Computed values

| compound | symmetry | theory | result |
|---|---|---|---|
| Rb2Mg2TeO6 | C2/m | r2SCAN shifted to the HSE06 gap | zero-frequency electronic refractive index 1.70; high-frequency relative permittivity 2.90; refractive index n (λ = 589 nm) 1.72; birefringence Δn at long wavelengths 0.024; birefringence value (Δn) at λ = 589 nm 0.024; Vd 49 |
| Fe2ScF9 | P-3m1 | r2SCAN+U shifted to the HSE06 gap | zero-frequency electronic refractive index 1.49; high-frequency relative permittivity 2.21; refractive index n (λ = 589 nm) 1.50; birefringence Δn at long wavelengths 0.000; birefringence value (Δn) at λ = 589 nm 0.000; Vd 40 |
| Na2ZnGeBr6 | R3 | r2SCAN+rVV10 shifted to the HSE06 gap | zero-frequency electronic refractive index 1.90; high-frequency relative permittivity 3.60; refractive index n (λ = 589 nm) 1.96; birefringence Δn at long wavelengths 0.098; birefringence value (Δn) at λ = 589 nm 0.107; Vd 20 |
| spinel Y2MgS4 | Fd-3m | r2SCAN shifted to the HSE06 gap | zero-frequency electronic refractive index 2.23; high-frequency relative permittivity 4.98; refractive index n (λ = 589 nm) 2.34; Vd 15; threshold energy for direct absorption of 1 per micrometer 3.54 eV; computed absorption onset energy minus bandgap 0.76 eV |